First-principles data

Within GGA-PBE, zirconium tantalum carbide (Zr3TaC4) (space group Pm-3m, #221) is found to have a density of states within about 0.4 eV of the Fermi level of 0.233 states/eV per atom.
Within r2SCAN+rVV10, the Co-Ni-Al compound CoNi2Al3 (space group P-3m1, #164) is found to have a density of states within about 0.4 eV of the Fermi level of 0.567 states/eV per atom.
Within r2SCAN+rVV10, the neutral Va_Si defect (next to 3 Ni and 4 Pt) in platinum nickel silicide (PtNiSi) (space group P3m1, #156) (supercell of 24 atoms) is found to have a density of states within about 0.4 eV of the Fermi level of 0.418 states/eV per atom.
Within GGA-PBE, the neutral Va_S defect (next to 2 Nb and 1 W) in a sheet of niobium tungsten sulfide (NbWS4) (supercell of 36 atoms) is found to have a density of states within about 0.4 eV of the Fermi level of 0.457 states/eV per atom.
Within r²SCAN, RuIr2NiSi8 (space group Pmmm) is found to have a density of states within about 0.4 eV of the Fermi level of 0.322 states/eV per atom.
Within GGA-PBEsol, In substituting for Al (next to 2 Ag and 10 Al) in AgAl5 (space group C2/m) (1 in 30) is found to have a density of states within about 0.4 eV of the Fermi level of 0.360 states/eV per atom.
Within r²SCAN, the Sc_Ti defect in AlB2-type titanium diboride (space group P6/mmm, #191) (1 in every 8 substituted) is found to have a density of states within about 0.4 eV of the Fermi level of 0.122 states/eV per atom.
NbS (space group P-3m1) was studied in SCAN, where its density of states within about 0.4 eV of the Fermi level equals 0.601 states/eV per atom.
The neutral Va_S defect (next to 3 V) in tungsten vanadium sulfide (WVS4) (space group P-6m2, #187) (supercell of 24 atoms) was studied in PBE+D3(BJ), where its density of states within about 0.4 eV of the Fermi level equals 0.246 states/eV per atom.
A neutral S-on-Ni antisite (4-fold site) in Ni3S4 (space group I41/amd) (28-atom cell) was studied in LDA, where its density of states within about 0.4 eV of the Fermi level equals 0.534 states/eV per atom.
As substituting for S (site 2 of 2) in Cd4S3Se (space group R-3m) (1 in 12) was studied in r²SCAN, where its density of states within about 0.4 eV of the Fermi level equals 0.163 states/eV per atom.
Within r²SCAN, the P_N defect (next to 2 Nb and 4 Ta) in TaNbCN (space group Pmm2, #25) (x_P = 25%) is found to have a density of states within about 0.4 eV of the Fermi level of 0.340 states/eV per atom.
magnesium tin phosphide (Mg2SnP2) (space group P-4m2, #115) was studied in BLYP, where its density of states within about 0.4 eV of the Fermi level equals 0.417 states/eV per atom and its highest zone-centre vibration of the computed cell equals 244.4 cm⁻¹.
The neutral C_i defect in hafnium niobium tungsten carbide (HfNbW2C3) (space group R3m, #160) (supercell of 28 atoms) was studied in r2SCAN+SOC, where its density of states within about 0.4 eV of the Fermi level equals 0.319 states/eV per atom.
A neutral S vacancy (next to 3 Mo) in NbMoS2Se2 (space group P3m1) (24-atom cell) was studied in GFN1-xTB (tight binding) (remark: doubtful: it relaxed to a cell whose proportions differ from the given one's by over 8%), where its density of states within about 0.4 eV of the Fermi level equals 0.605 states/eV per atom.
Within AM05, Hf4BNO2 (space group P2/m, #10) is found to have a density of states within about 0.4 eV of the Fermi level of 0.285 states/eV per atom.
Within GGA-PBEsol, Ti5CN4 (space group R-3m, #166) is found to have a density of states within about 0.4 eV of the Fermi level of 0.374 states/eV per atom.
Within r²SCAN, the neutral Ta_Nb defect in ordered HfTa0.5Nb0.5N2 (space group P3m1, #156) (supercell of 32 atoms) is found to have a density of states within about 0.4 eV of the Fermi level of 0.229 states/eV per atom.
Within GGA-PBEsol, the neutral Va_Co defect in Fe-Co compound Fe7Co (space group Im-3m, #229) (supercell of 32 atoms) is found to have a density of states within about 0.4 eV of the Fermi level of 0.903 states/eV per atom, a spin polarisation near the Fermi level of 17.07 %, a net spin moment of the cell of 67.86 μB and a largest spin moment on one atom of 2.351 μB.
InGaTe2 (space group R-3m) was studied in r²SCAN, where its density of states within about 0.4 eV of the Fermi level equals 0.355 states/eV per atom.
ordered TiSi0.5Ge0.5 (space group C2/m, #12) was studied in optB88-vdW, where its density of states within about 0.4 eV of the Fermi level equals 0.627 states/eV per atom.
Within GGA-PBEsol, Ge substituting for Al (site 2 of 3) in NbTaAl6 (space group Cmmm) (1 in 24) is found to have a density of states within about 0.4 eV of the Fermi level of 0.215 states/eV per atom.
SnSi5Ge3C3 (space group Pm, #6) was studied in GGA-PBE, where its density of states within about 0.4 eV of the Fermi level equals 0.097 states/eV per atom.
Within LDA, the Fe-Co-Ni compound Fe2CoNi (space group Pmmm, #47) is found to have a density of states within about 0.4 eV of the Fermi level of 1.425 states/eV per atom, a spin polarisation near the Fermi level of 5.21 % and a largest spin moment on one atom of 2.117 μB.